Formula & System & Functional & Remark & Result \\
\hline
gas-phase silylation Hf(N(CH3)2)3Cp + SiH4 → Hf(N(CH3)2)2(SiH3)Cp + HN(CH3)2 & - & PW6B95-D3(BJ)//ωB97X-D3(BJ) & not checked against measurements & activation enthalpy at 298 K (from separated reactants, singlet path) 109.5 kJ/mol \\
gas-phase ligand exchange Pt(CH$_{3}$)$_{2}$(1,5-cyclooctadiene) + SiCl$_{4}$ → Pt(CH$_{3}$)(1,5-cyclooctadiene)Cl + SiCl$_{3}$CH$_{3}$ & cod: 1,5-cyclooctadiene & r2SCAN-D4//ωB97X-D3(BJ) & not checked against measurements; part of the path wasn't followed, so the barrier may be higher & activation enthalpy at 298 K (from separated reactants, singlet path) 126.4 kJ/mol \\
O-transfer channel of the gas-phase Ru(CH$_{2}$CHCHCH$_{2}$)(CO)$_{2}$ + N$_{2}$O reaction leading to RuO(CH$_{2}$CHCHCH$_{2}$)(CO)$_{2}$ + N$_{2}$ & - & ωB97M-V//ωB97X-D3(BJ) & this method missed its lab check on activation energies; a far lower saddle may exist & activation enthalpy at 298 K (from separated reactants, singlet path) 117.1 kJ/mol \\
gas-phase protolysis MoH2(EtCp)2 + CH3OH → MoH(CH3O)(EtCp)2 + H2 & - & r2SCAN-D4//ωB97X-D3(BJ) & the same calculation in ωB97M-V missed its lab check on activation energies & activation enthalpy at 298 K (from separated reactants, singlet path) 194.5 kJ/mol \\
gas-phase protolysis Rh(EtCp)(CO)2 + PH$_{3}$ → Rh(PH$_{2}$)(CO)$_{2}$ + EtCpH & EtCpH: 1-ethylcyclopentadiene & r2SCAN-D4//ωB97X-D3(BJ) & the same calculation in ωB97M-V missed its lab check on activation energies; the saddle lies below the separated products & activation enthalpy at 298 K (from separated reactants, singlet path) 64.5 kJ/mol \\
gas-phase reaction SiCl$_{3}$OH + H$_{2}$O → SiCl$_{2}$(OH)$_{2}$ + HCl & - & r2SCAN-D4//ωB97X-D3(BJ) & the same calculation in ωB97M-V missed its lab check on activation energies; part of the path wasn't followed, so the barrier may be higher & activation enthalpy at 298 K (from separated reactants, singlet path) 56.7 kJ/mol \\
gas-phase ligand exchange MoCp2Cl2 + Si2H6 → MoHCp2Cl + SiH3SiH2Cl & - & PW6B95-D3(BJ)//ωB97X-D3(BJ) & not checked against measurements & activation enthalpy at 298 K (from separated reactants, singlet path) 115.4 kJ/mol \\
the gas-phase protolysis Co(CH2CHCH2)(CO)3 + HN(CH3)2 → Co(N(CH3)2)(CO)3 + CH3CHCH2 & - & PBE0-D3(BJ)//ωB97X-D3(BJ) & the same calculation in ωB97M-V missed its lab check on activation energies & activation enthalpy at 298 K (from separated reactants, triplet path) 119.4 kJ/mol \\
gas-phase silylation Sc(Me-amd)Cp2 + Si2H6 → Sc(SiH3)Cp2 + SiH3N(C(CH3)(NCH3))(CH3) & Me-amd: N,N'-dimethylacetamidinate & PW6B95-D3(BJ)//ωB97X-D3(BJ) & not checked against measurements; the saddle lies below the separated products; part of the path wasn't followed, so the barrier may be higher & activation enthalpy at 298 K (from separated reactants, singlet path) 61.9 kJ/mol \\
the gas-phase ligand exchange Al(CH3)2Cl + SiH(CH3)3 → AlH(CH3)2 + SiCl(CH3)3 & - & PW6B95-D3(BJ)//ωB97X-D3(BJ) & not checked against measurements; the saddle lies below the separated products & activation enthalpy at 298 K (from separated reactants, singlet path) 58.6 kJ/mol \\
vapor-phase exchange reaction of Ti(CH$_{3}$)Cl$_{3}$ with SiH$_{3}$N(CH$_{3}$)$_{2}$ yielding Ti(N(CH$_{3}$)$_{2}$)(CH$_{3}$)Cl$_{2}$ and SiH$_{3}$Cl & - & r2SCAN-D4//ωB97X-D3(BJ) & not checked against measurements & activation enthalpy at 298 K (from separated reactants, singlet path) 32.3 kJ/mol \\
the gas-phase protolysis Pt(CH3O)(MeCp)(CH3)2 + CH3OH → Pt(CH3O)2(MeCp)(CH3) + CH4 & - & r2SCAN-D4//ωB97X-D3(BJ) & the same calculation in ωB97M-V missed its lab check on activation energies; part of the path wasn't followed, so the barrier may be higher & activation enthalpy at 298 K (from separated reactants, singlet path) 128.7 kJ/mol \\